DFT results

1. reaction 2 Ni(iPr-dad)2(g) + 1/2 Si2Cl6(g) → Ni2Si(s) + 4 CH3CN(g) + 6 C2H4(g) + 4 C2H2(g) + 4 HCN(g) + 13/2 H2(g) + 3 HCl(g), iPr-dad: 1,4-diisopropyl-1,4-diazabutadiene: RPBE//rev-vdW-DF2 (remark: this method missed its lab check, putting depositions too far uphill) electronic energy of reaction 20.91 eV, free energy of reaction, ΔGr, at 200 °C and a partial pressure of 1 bar for each gas -1.08 eV, free energy of reaction, ΔGr, at 300 °C and a partial pressure of 1 bar for each gas -4.98 eV, free energy of reaction, ΔGr, at 400 °C and a partial pressure of 1 bar for each gas -8.88 eV
2. reaction Hf(CH3O)(MeCp)2(CH3)(g) + 1/2 Si2Cl6(g) → HfSi(s) + 2 cyclo[C(CH2)CHCHCHCH](g) + CO(g) + 1/2 H2(g) + CH4(g) + 3 HCl(g): RPBE//rev-vdW-DF2 (remark: this method missed its lab check, putting depositions too far uphill) electronic energy of reaction 6.35 eV, free energy of reaction, ΔGr, at 200 °C and a partial pressure of 1 bar for each gas 1.68 eV, free energy of reaction, ΔGr, at 300 °C and a partial pressure of 1 bar for each gas 0.84 eV, free energy of reaction, ΔGr, at 400 °C and a partial pressure of 1 bar for each gas 0.01 eV
3. reaction Co(iPr-amd)2(g) + 2/3 Si3H8(g) → CoSi2(s) + 2 HiPr-amd(g) + 5/3 H2(g), HiPr-amd: N,N'-diisopropylacetamidine, iPr-amd: N,N'-diisopropylacetamidinate: rev-vdW-DF2 (remark: this method missed its lab check, putting depositions too far uphill) electronic energy of reaction -3.78 eV, free energy of reaction, ΔGr, at 200 °C and a partial pressure of 1 bar for each gas -4.86 eV, free energy of reaction, ΔGr, at 300 °C and a partial pressure of 1 bar for each gas -5.10 eV, free energy of reaction, ΔGr, at 400 °C and a partial pressure of 1 bar for each gas -5.34 eV
4. reaction 3 Cu(s) + Al(CH3)3(g) → Cu3Al(s) + 3/4 C(s) + 9/4 CH4(g): r²SCAN+rVV10//rev-vdW-DF2 (remark: this method missed its lab check, putting depositions too far uphill) electronic energy of reaction -2.12 eV, free energy of reaction, ΔGr, at 200 °C and a partial pressure of 1 bar for each gas -2.47 eV, free energy of reaction, ΔGr, at 300 °C and a partial pressure of 1 bar for each gas -2.55 eV, free energy of reaction, ΔGr, at 400 °C and a partial pressure of 1 bar for each gas -2.61 eV